DFT results

Q: What does ωB97M(2) with measured sublimation enthalpies give for the reaction Mo(N(CH3)2)4(g) + 4 H2O2(g) → Mo(s) + 8 CO(g) + 16 H2(g) + 2 N2(g) (remark: the same calculation in ωB97M-V missed its lab check)?
A: The ΔH(298 K) of reaction is -4.42 eV.

Q: What does CCSD(T) with measured sublimation enthalpies give for the reaction Ru(tmm)(CO)3(g) + 2 N2H4(g) → Ru(s) + 2 C2H4(g) + 3 CO(g) + 3 H2(g) + 2 N2(g) (tmm: trimethylenemethane)?
A: The ΔH(298 K) of reaction is -0.29 eV.